r²SCAN-D4//ωB97X-D3(BJ) predicts that the gas-phase dissociative electron attachment e⁻ + SiFClBrI → SiFBrI⁻ + Cl (remark: not checked against measurements) has a thermochemical threshold energy at 0 K of 1.64 eV. B2GP-PLYP-D3(BJ)//ωB97X-D3(BJ) predicts that dissociative ionization of gas-phase RhCl(CO) by electron impact to give Rh(CO)⁺ + Cl + 2e⁻ (remark: not checked against measurements; a ground state's spin is unsure) has a thermochemical threshold energy at 0 K of 11.12 eV. ωB97M-V//ωB97X-D3(BJ) gives the GeH⁻ + H dissociation channel of electron attachment to an isolated GeH2 molecule (remark: not checked against measurements) a thermochemical threshold energy at 0 K of 1.84 eV. B2GP-PLYP-D3(BJ)//ωB97X-D3(BJ) gives neutral loss of H2O on electron ionization of gaseous GeCl2(OH2) (products: GeCl2⁺ + H2O + 2 e⁻) (remark: not checked against measurements) a thermochemical threshold energy at 0 K of 10.60 eV. r²SCAN-D4//ωB97X-D3(BJ) gives the gas-phase reaction e + Mo(CO)2(PF3) → PF3⁺ + Mo(CO)2 + 2e (remark: not checked against measurements; a ground state's spin is unsure) a thermochemical threshold energy at 0 K of 13.55 eV. ωB97M-V//ωB97X-D3(BJ) predicts that dissociative ionization of gas-phase SbClBr by electron impact to give SbBr⁺ + Cl + 2e⁻ (remark: not checked against measurements) has a thermochemical threshold energy at 0 K of 11.41 eV. ωB97M-V//ωB97X-D3(BJ) gives the gas-phase dissociative ionization e⁻ + GeMe3(O2CH) → GeMe2(O2CH)⁺ + CH3 + 2 e⁻ (remark: not checked against measurements) a thermochemical threshold energy at 0 K of 9.50 eV. r²SCAN-D4//ωB97X-D3(BJ) predicts that the reaction BiO(g) + e⁻ → Bi⁺(g) + O⁻(g) + e⁻ (remark: not checked against measurements; an atom's spin-orbit lowering may be too small) has a thermochemical threshold energy at 0 K of 9.67 eV. B2GP-PLYP-D3(BJ)//ωB97X-D3(BJ) predicts that the gas-phase dissociative ionization e⁻ + MoO2Cl2(OMe2) → MoO2Cl2⁺ + Me2O + 2 e⁻ (remark: not checked against measurements) has a thermochemical threshold energy at 0 K of 12.50 eV. CCSD(T)//ωB97X-D3(BJ) gives the gas-phase dissociative electron attachment e⁻ + PMe2(iPr) → PMe(iPr) + CH3⁻ (remark: not checked against measurements) a thermochemical threshold energy at 0 K of 3.08 eV. B2GP-PLYP-D3(BJ)//ωB97X-D3(BJ) gives the gas-phase dissociative electron attachment e⁻ + BH3(thf) → BH2(thf)⁻ (as loosely held pieces) + H (thf: tetrahydrofuran) (remark: not checked against measurements; a ground state's spin is unsure) a thermochemical threshold energy at 0 K of 4.81 eV. ωB97M-V//ωB97X-D3(BJ) predicts that the gas-phase dissociative ionization e⁻ + AlCl2(PH3) → AlCl(PH3)⁺ + Cl + 2 e⁻ (remark: not checked against measurements) has a thermochemical threshold energy at 0 K of 10.95 eV. CCSD(T)//ωB97X-D3(BJ) gives the gas-phase ion-pair formation e⁻ + TiI → Ti⁺ + I⁻ + e⁻ (remark: not checked against measurements) a thermochemical threshold energy at 0 K of 6.90 eV. PBE0-D3(BJ)//ωB97X-D3(BJ) gives the AsH + O⁻ channel of DEA to gaseous As(O)H (remark: not checked against measurements) a thermochemical threshold energy at 0 K of 3.04 eV. CCSD(T)//ωB97X-D3(BJ) gives the gas-phase dissociative electron attachment e⁻ + GaMe3(CO) → GaMe2(CO)⁻ + CH3 (remark: not checked against measurements; spin-contaminated) a thermochemical threshold energy at 0 K of 2.19 eV. CCSD(T)//ωB97X-D3(BJ) gives the gas-phase reaction e + GeCl(NH2) → Ge(NH2) + Cl⁺ + 2e (remark: not checked against measurements) a thermochemical threshold energy at 0 K of 17.04 eV.